Calculated properties

At the level of a mean-field microkinetic model on rev-vdW-DF2 (worse than guessing on published processes), thermal ALD of Ni2Al3 on Al-terminated Ni2Al3(10-11) from Ni(acac)2, then Al(CH3CH(CH2)CH3)3 (doses: 10 Pa for 2 s then 100 Pa for 10 s, with 5 s purges, acac: acetylacetonate) (remark: this model missed its lab check; the precursor already loosens a ligand as it lands; the model has no sink for the precursor's carbon, so any that stays limits growth; no growth of Ni2Al3, with solid C favoured; that may be false, as this functional puts deposition too far uphill; the co-reactant alone keeps depositing its own metal; not yet steady) shows a net Al loading per cycle at T = 400 °C of 0.020 atoms/nm² and a net Ni loading per cycle at T = 400 °C of 0.00 atoms/nm².